Calculated properties

## cubic ZnCuNiRh (space group F-43m, cubic), Mn substituting for Cu (Mn_Cu), 1 of 8 replaced
AM05 results
density of states N(E) averaged over approximately E_F ± 0.4 eV: 1.179 states/eV per atom
spin polarisation near the Fermi level: -3.44 %
total spin magnetic moment of the cell: 5.508 μ_B
largest local spin magnetic moment μ_spin: 3.175 μ_B

## W3VS7Te (space group P3m1), Ga substituting for W (site 1 of 3), 1 in 12
rVV10 results
density of states N(E) averaged over approximately E_F ± 0.4 eV: 0.300 states/eV per atom
spin polarisation near the Fermi level: -12.49 %
total spin magnetic moment of the cell: 3.294 μ_B
largest local spin magnetic moment μ_spin: 0.684 μ_B